a bilayer of HfSSe (Se-Hf-S from the bottom) on ZrS2 midway between AbC AbC and AbC BcA stacking, sites lettered from the bottom, anions in capitals, strained to a common lattice by LDA (remark: not checked against measurements) → stacking energy relative to AbC AbC 36.30 meV per unit cell, perpendicular distance between facing atomic planes of neighbouring layers 2.992 Å, electrostatic potential step Δφ across the slab (vacuum above minus below) 115.6 mV
a bilayer of ZrSSe (S-Zr-Se from the bottom) on ZrS2 midway between AbC AbC and AbC BcA stacking, sites lettered from the bottom, anions in capitals, strained to a common lattice by r2SCAN+rVV10 (remark: not checked against measurements) → stacking energy relative to AbC AbC 23.51 meV per unit cell, perpendicular distance between facing atomic planes of neighbouring layers 3.149 Å, electrostatic potential step Δφ across the slab (vacuum above minus below) -50.6 mV
MgCl2 on HfS2, parallel, AbC CaB stacking, sites lettered from the bottom, anions in capitals, strained to a common lattice by rev-vdW-DF2 (remark: not checked against measurements) → stacking energy relative to AbC AbC 55.05 meV per unit cell, perpendicular distance between facing atomic planes of neighbouring layers 3.588 Å, electrostatic potential step Δφ across the slab (vacuum above minus below) 103.5 mV
parallel bilayer of CdBr2 midway between AbC AbC and AbC BcA stacking, sites lettered from the bottom, anions in capitals by optB86b-vdW (remark: not checked against measurements; sensitive to the choice of valence shells) → stacking energy relative to AbC AbC 15.02 meV per unit cell, perpendicular distance between facing atomic planes of neighbouring layers 3.265 Å
a bilayer of BiTeCl (Te-Bi-Cl from the bottom) midway between AbC AbC and AbC BcA stacking, sites lettered from the bottom, anions in capitals by HSE06-D3(BJ) on r2SCAN+rVV10 geometries (remark: not checked against measurements; sensitive to the layer spacing, which this method didn't relax) → stacking energy relative to AbC AbC 37.61 meV per unit cell
monolayer PtSSe on monolayer PtS2, S-Pt-Se from the bottom, in the stacking halfway between AbC AbC and AbC BcA, sites lettered from the bottom, anions in capitals, strained to a common lattice by LDA (remark: not checked against measurements) → stacking energy relative to AbC AbC 123.84 meV per unit cell, perpendicular distance between facing atomic planes of neighbouring layers 2.787 Å, electrostatic potential step Δφ across the slab (vacuum above minus below) 652.4 mV
bilayer of SnSSe (Se-Sn-S from the bottom) on PtSe2 in AbC CaB stacking, sites lettered from the bottom, anions in capitals, strained to a common lattice by HSE06-D3(BJ) on r2SCAN+rVV10 geometries (remark: not checked against measurements; sensitive to the layer spacing, which this method didn't relax) → stacking energy relative to AbC AbC 154.06 meV per unit cell
a parallel bilayer of CdI2-type ZnCl2 midway between AbC AbC and AbC BcA stacking, sites lettered from the bottom, anions in capitals by rev-vdW-DF2 (remark: not checked against measurements) → stacking energy relative to AbC AbC 10.01 meV per unit cell, perpendicular distance between facing atomic planes of neighbouring layers 3.164 Å
a parallel bilayer of CdI2-type ZnBr2 on ZrSe2 in AbC CaB stacking, sites lettered from the bottom, anions in capitals, strained to a common lattice by LDA (remark: not checked against measurements; rough, as the gap is nearly or fully closed) → stacking energy relative to AbC AbC 62.78 meV per unit cell, perpendicular distance between facing atomic planes of neighbouring layers 3.633 Å, electrostatic potential step Δφ across the slab (vacuum above minus below) 177.9 mV
parallel bilayer of GeI2 with its upper layer shifted 1/6 of the cell's long diagonal from AbC CaB stacking, sites lettered from the bottom, anions in capitals, AbC AbC is at 1/3 by r2SCAN+rVV10 (remark: not checked against measurements) → stacking energy relative to AbC AbC 46.31 meV per unit cell, perpendicular distance between facing atomic planes of neighbouring layers 3.841 Å